Computed values

## amorphous Ga-Zn mixed oxide with a molar Ga-to-Zn ratio of 1:2, Ga atom (neighbours O at 1.81, 1.89 and 1.90 Å; H at 1.62 Å; nearest metal Ga at 2.98 Å; 1.62 Å from the defect) at an O vacancy holding one H (charge +1; as H on metal; the missing O was bonded to 1 Ga and 3 Zn; nearest metals Ga at 1.8 Å, Zn at 2.3 Å, Zn at 2.4 Å, Zn at 2.5 Å and Zn at 3.6 Å)
DFT (r2SCAN) results
remark: such values missed their lab check; a learned potential made the glass; the sign means little, as η is near 1
⁷¹Ga QCC (C_Q): -12.2 MHz
electric-field-gradient (EFG) asymmetry η: 0.99

## gaseous Sc(allyl)3⁺, doublet, cation of: tris(allyl)scandium
ωB97X-D3(BJ) results
shortest Sc–C bond length (central atom to ligand): 2.255 Å
largest Sc–C separation between centre and ligand: 2.786 Å
smallest allyl-Sc-allyl angle: 114 degrees
largest allyl-Sc-allyl angle: 126 degrees

## In4AsP3 (P-43m), interstitial Ar, an ordered alloy
r²SCAN+rVV10 results
Ar–In nearest-neighbour bond length for charge +2: 2.78 Å
Ar–In nearest-neighbour bond length for charge 0: 2.78 Å

## titanium trialuminide (#139), randomly distributed Ti_Al substitutional defects, D022, 6.2 in every 100 lattice sites or 8% of the Al sublattice, spin-polarized start with aligned moments
LDA on PBEsol geometries results
remark: relaxed without spin
Fermi-level DOS per atom: 0.59 states/(eV atom)

## SiHI3 on nickel-terminated δ-Ni2Si(100) (axes b < a < c) with a pre-existing PF3 coverage of 2.9 per nm², 1.05 nm² surface supercell
r²SCAN+rVV10//rev-vdW-DF2 results
remark: the same calculation in rev-vdW-DF2 missed its lab check on clean surfaces; the layer rearranges into a higher form than its reference, and a lower one may exist; an adsorbate has partly split; an adsorbed state may be short-lived
adsorption energy (negative values indicate binding): -2.56 eV

## N substituting for O near the a-Al2O3/a-InGaZnO4 interface, interface 2, depth 5.2 Å into a-Al2O3, 3 aluminum neighbors
HISS results
remark: one site in one model; a nearby site is lower; a lower state of another sort isn't counted; includes a wider rearrangement of the stack; not converged with the cell's size; an unsure charge correction; the same calculation in HSE06 missed its lab check
effective correlation energy U for defect charge q = +4: 1.88 eV
effective correlation energy U for defect charge q = +3: -1.37 eV

## an SnS-type monolayer of GeTe, relaxed from a polar start
HSE06 on r²SCAN+rVV10 geometries results
remark: not checked against measurements
in-plane polarization P_2D: 376 pC/m
Z_eff per metal atom over its polar displacement: 6.3 e

## CdTe (F-43m) with I on 6.25% of the Te sites (9.0×10²⁰ cm⁻³), periodic array of neutral dopants, at the undoped r2SCAN+rVV10 lattice, no spin-orbit coupling
HSE06 on r²SCAN geometries results
remark: not checked against measurements; the sampled k-points may miss some valleys
EF relative to the CB edge (undoped host, equal number of excess electrons, jellium countercharge): 1.227 eV

## (101)-oriented alpha-cristobalite SiO2 with 4.9 Q3 Si-OH surface sites per nm², band of the Si-O stretch of OH bonded to Si (mixed with the bend of OH bonded to Ge; motion of the slab's own bonds; 4 modes per cell) at the reacting site before the step Ge-O-H* + Hf(NMe2)4 → Ge-O-Hf(NMe2)3* + HNMe2 (earlier: GeCl4 binds at O-H and loses Cl as HCl, then H2O replaces the grafted group's Cl with OH, releasing HCl (three times)), 1.6 nm² supercell
r²SCAN+rVV10 results
remark: such values missed their lab check in r2SCAN+rVV10
harmonic vibrational frequency (intensity-weighted average): 925 cm^-1
ν̃_harm with H replaced by ²H: 879 cm^-1

## α-alumina (#167), Zr–Zr defect pair (ZrAl–ZrAl), charge -1, spin 1/2, about Ci symmetry, nucleus: Al with 6 O at 1.74 to 2.05 Å, 3.33 Å from the atom with the most spin, mean of 2 alike
DD-PBE0 on HSE06 geometries results
quadrupole coupling constant CQ(²⁷Al): -10.3 MHz
local spin population from Voronoi analysis: 0.003 electrons

## N,N-dimethyltrimethylsilylamine on a bare ZrN(100) slab, molecular adsorption, coverage 0.73 nm⁻²
r²SCAN+rVV10 results
remark: this method missed its lab check
E_ads (negative for stable adsorption): -1.38 eV

## ruthenium monosilicide (#221), [111] tensile test at a constant confining pressure of 4 GPa, other stresses relaxed, stress and strain measured from the hydrostatically compressed state
DFT (r2SCAN) results
length of the most stretched Ru–Si bond at 0% tensile strain: 2.511 Å
length of the most stretched Ru–Si bond at 1% tensile strain: 2.536 Å
length of the most stretched Ru–Si bond at 2.5% tensile strain: 2.574 Å
length of the most stretched Ru–Si bond at 5% tensile strain: 2.637 Å
length of the most stretched Ru–Si bond at 7.5% tensile strain: 2.700 Å

## Lu-substituted polar orthorhombic Hf0.5Zr0.5O2 with Lu on 6.25% of cation sites and 1.56% of the O sites vacant to compensate it, (001) thin film, in-plane biaxial strain -2%, one Hf15Zr15Lu2O63 quasirandom supercell, homogeneous ferroelectric switching along the polar/spacer layer-exchange path
DFT (r2SCAN) results
remark: the same calculation in r2SCAN+rVV10 missed its lab check; real films switch at far lower fields
intrinsic coercive field from the maximum slope of the switching path, forward: 11.0 MV/cm
Ec (intrinsic, max. path slope, backward): 9.5 MV/cm

## [Ru(C2H8N2)3]3+ (solvent: water), octahedral, doublet, ligand bound by 6 amine N; ligand, in any protonation state: ethylenediamine
B3LYP-D4/C-PCM with no outer waters results
distance from the Ru center to the coordinated amine nitrogen: 2.122 Å

## N2H4 adsorbed on O-precovered Ru(10-15) with 8.9 O atoms per nm², 1.35 nm² surface supercell
RPBE//rev-vdW-DF2 results
remark: the same calculation in rev-vdW-DF2 missed its lab check on clean surfaces; the layer rearranges into a higher form than its reference, and a lower one may exist; the search may have missed a lower arrangement of the layer
adsorption energy (negative values indicate binding): -1.14 eV
change in adsorbate binding energy from the clean surface (positive = weakened, negative = strengthened): 0.05 eV

## aqueous-phase scission of the germanium–oxygen bond in Ge(OGeH3)2(OH)-OGeH3 (a molecular model for GeO2) by HCl, with 3 extra water molecules treated explicitly, 1 mol L⁻¹ preassembled etchant, via an associative pathway
ωB97M-V/C-PCM//B3LYP-D4 results
remark: this method missed its lab check
largest free energy barrier at 25 °C measured from the reactants or any preceding minimum: 18.1 kJ/mol
lg(k/s⁻¹) per bond from Eyring theory at 25 °C and c(preassociated etchant) = 1 mol/L: 9.6

## amorphous Ga-Zn mixed oxide with a molar Ga-to-Zn ratio of 5:1, O atom (bonded to 2 Ga and 2 Zn at 1.85 to 2.13 Å), sample 6, generated by quenching, no defect introduced
DFT (r2SCAN) results
remark: such values missed their lab check; a learned potential made the glass
electric quadrupole coupling constant C_Q of the O-17 nucleus: 3.66 MHz
electric-field-gradient (EFG) asymmetry η: 0.74

## amorphous oxide with a metal composition of In:Ga:Zn = 4:1:1, H atom (neighbours In at 1.91 Å (which has 4 O), In at 2.05 Å (5 O); nearest O at 2.70 and 2.85 Å) at an O vacancy holding one H (charge 0; as H on metal; the missing O was bonded to 3 In; nearest metals In at 1.9 Å, In at 2.3 Å, In at 2.8 Å, In at 3.1 Å and Ga at 3.1 Å)
HSE06 on r²SCAN geometries results
remark: not checked against measurements; a learned potential made the glass; the structure isn't a minimum in HSE06; this form is never the stable one in HSE06
A_iso(¹H): 15.1 MHz
¹H hyperfine interaction along the principal axis of weakest coupling: 13.3 MHz
¹H hyperfine interaction along the principal axis of second-strongest coupling: 13.6 MHz
principal value of A(¹H) with the largest magnitude: 18.6 MHz

## β-Ga2O3 (C2/m), Be on Ga's site next to Sn on Ga's site, charge +1, spin 1/2, on the Ga site with 4 O at a mean 1.84 Å and the Ga site with 6 O at a mean 2.00 Å, about Cs symmetry, nucleus: Ga with 4 O at 1.83 to 1.88 Å, 3.36 Å from the atom with the most spin, mean of 2 alike
hybrid DFT (HSE06) results
remark: the isotropic part lacks core polarization
⁶⁹Ga principal hyperfine coupling constant (smallest in magnitude): -2.29 MHz
intermediate-magnitude principal value of the ⁶⁹Ga hyperfine tensor: -3.48 MHz
⁶⁹Ga principal hyperfine coupling constant (largest in magnitude): -3.63 MHz

## SiO2 on 4H-SiC(1-100), Si atom (bonded to 3 C at 1.99 to 2.00 Å; 0.0 Å from the defect's centre; at the interface) at a Si dangling bond (backed by three C) (charge -1; at the interface) in a stack
hybrid DFT (HSE06) results
remark: one small model of the interface
IAO partial charge on Si in the ground state: 0.30 e

## hydroxylated bixbyite In2O3(111) substrate with 3.4 × 10¹⁴ bridging OH groups/cm², surface In atom (bonded to 5 O; 1.5 Å below the adsorbate-free surface's top heavy atom) beside the adsorbed product of the step O-H* + Si2Cl6 → O-Si(SiCl3)Cl2* + HCl (SiCl3 = trichlorosilyl), areal coverage of 0.56 per square nanometer
r²SCAN ΔSCF on r²SCAN+rVV10 geometries results
remark: its lab check passed, but had no case like this; its calibration, in a metal, may not carry over; the product may have lower forms
BE(In 3d5/2) relative to E_vac of the surface prior to adsorption (single-line experimental calibration): 448.74 eV

## uncovered (111) face of iridium, band of the wag of CH2 bonded to two C (2 modes per cell) at the reacting site after the step Ru(EtCp)2 → C14H17Ru* + H* (Ru(EtCp)2 dissociates at a C-H bond of an ethyl's CH3), 1.0 nm² supercell
r²SCAN+rVV10 results
remark: the product may have lower forms
contrib. of named motion to band: 58 %

## amorphous phase of Si4O5N2, reaction Si-N + H2 → Si-H + H-N of one molecule with one Si-N bond, one representative scissile bond of 1.74 Å making angles of 115° and 126° at N, first shells: 2 O and 2 N around the attacked Si, 3 Si around the leaving N
PBE0-D3(BJ) on r²SCAN+rVV10 geometries results
remark: a learned potential made the glass; the highest of 3 saddles
calculated E_LUMO − E_HOMO at Γ for the TS cell: 5.66 eV

## diamond cubic silicon (#227), Cr–Ga defect pair (Cr_i–Ga_Si), ground-state configuration in each charge state
hybrid DFT (HSE06) results
P_min (q = 0), lowest principal value of the elastic dipole tensor Pij (P > 0 for expansion): 6.6 eV
intermediate principal elastic dipole component, charge 0 (sign convention: positive = expansive): 6.6 eV
P1 in the 0 charge state (elastic dipole principal values ordered P1 ≥ P2 ≥ P3, positive for dilatation of the crystal): 7.5 eV

## Zn substituting for Hf near the a-HfO2/a-InGa3Zn2O8 interface, interface 1, depth 1.0 Å into a-HfO2, 5 oxygen neighbors
HISS results
remark: one site in one model; involves a charge at which the stack's own anions bond to each other; the same calculation in HSE06 missed its lab check
effective correlation energy U for defect charge q = 0: 1.15 eV

## thermal atomic layer deposition of Co on Co(0001) using Co(iPr-amd)2 followed by H2O2, doses: 10 Pa for 2 s then 100 Pa for 10 s, with 5 s purges, iPr-amd: N,N'-diisopropylacetamidinate
a mean-field microkinetic model on r²SCAN+rVV10//rev-vdW-DF2 (worse than guessing on published processes) results
remark: this model missed its lab check; the precursor already loosens a ligand as it lands; the model has no sink for the precursor's carbon, so any that stays limits growth; the precursor may be bound too weakly, as this method favours another spin; saturation is unsure, as dense layers rebuild the surface; self-limited growth, with solid Co3O4 favoured
net number of Co atoms deposited per unit area per cycle at 300 °C: 1.1 atoms/nm²

## Ni(Me-amd)2 adsorbed on Al/Ni-terminated NiAl(110) precovered with 7.3 CH3 per nm², 1.64 nm² cell, Me-amd: N,N'-dimethylacetamidinate
rev-vdW-DF2 results
remark: this method missed its lab check on clean surfaces; the surface itself rearranges; a bond is so stretched that an adsorbate may be little more than its pieces; the layer rearranges into a higher form than its reference, and a lower one may exist
adsorption energy (negative values indicate binding): -1.15 eV
change in adsorbate binding energy from the clean surface (positive = weakened, negative = strengthened): 2.18 eV

## orthorhombic antimony selenide, As interstitial (As_i)
DD-RSH-CAM results
remark: a lower state may be missing; this method missed its lab check
(3+/1+) level relative to the valence band maximum: 0.69 eV
(3+/1+) level's depth below the conduction band minimum: 0.68 eV
(1+/1-) level relative to the valence band maximum: 0.84 eV
(1+/1-) level's depth below the conduction band minimum: 0.53 eV

## zinc blende indium phosphide (#216), Ga at the P position (GaP), charge +3, spin 1/2, about Cs symmetry, nucleus: P with 4 In at 2.54 to 2.56 Å, 7.23 Å from the atom with the most spin, mean of 2 alike
r²SCAN on HSE06 geometries results
remark: this charge is never the stable one; the isotropic part lacks core polarization
isotropic component of the phosphorus-31 hyperfine tensor: 23.5 MHz
³¹P anisotropic hyperfine coupling constant b (A∥ = a + 2b): 6.32 MHz

## adatom of Ni on the S face of free-standing Janus 2H-WSSe monolayer
hybrid DFT (HSE06) results
remark: such sites, shapes and spins missed their lab check
total magnetic moment (spin only) in charge state +1: 1 μ_B
d(Ni–S) to the nearest neighbour at q = +1: 2.26 Å
h_Ni above the outer atomic plane (q = +1): 1.21 Å
q_Bader(Ni), charge state +1: 0.63 e
total magnetic moment (spin only) in charge state 0: 0.0 μ_B
d(Ni–S) to the nearest neighbour at q = 0: 2.13 Å

## hafnon (hafnium silicate), Ni at the Hf position (NiHf), spin-polarized, total moment 3 μB at charge state +1 and 2 μB at charge state 0
DFT (r2SCAN) results
remark: the spin is unsure; from an extrapolated curve; such values missed their lab check
relaxation energy in charge state +1, from the equilibrium geometry of charge state 0: 0.71 eV
Huang–Rhys factor on the q = +1 potential energy surface, starting from the q = 0 structure: 14

## Si2H6* → 2 SiH3* on I-precovered, Si-terminated Mo3Si(110) (5.9 I nm⁻²), 1.35 nm² surface supercell
r²SCAN+rVV10//rev-vdW-DF2 results
remark: the same calculation in rev-vdW-DF2 missed its lab check on clean surfaces' barriers; the layer rearranges into a higher form than its reference, and a lower one may exist
apparent activation barrier, referenced to the gas-phase reactant: 1.68 eV